- Me2Al(OiPr) on bare Cu(100), molecular adsorption, coverage 0.99 nm⁻²: r2SCAN+rVV10 closest bonding distance of adsorbate Al to surface Cu 2.50 Å, closest bonding distance of adsorbate C to surface Cu 2.38 Å, closest bonding distance of adsorbate O to surface Cu 2.12 Å, largest Al-O bond length change, adsorbed minus free molecule 0.123 Å, largest Al-C bond length change, adsorbed minus free molecule 0.072 Å, largest C-O bond length change, adsorbed minus free molecule 0.034 Å
- AlH(CH<sub>3</sub>)Cl adsorbed on θ-CuAl<sub>2</sub>(101) (Al/Cu-terminated): rev-vdW-DF2 shortest interfacial Al–Cu bond, adsorbate Al to surface Cu 2.42 Å, shortest bond between an Al atom of the adsorbate and an Al atom of the surface 2.78 Å, shortest interfacial Cl–Al bond, adsorbate Cl to surface Al 2.44 Å, shortest interfacial H–Al bond, adsorbate H to surface Al 1.76 Å, length of the Al–C bond in the adsorbed state 1.96 Å, length of the C–H bond in the adsorbed state 1.10 Å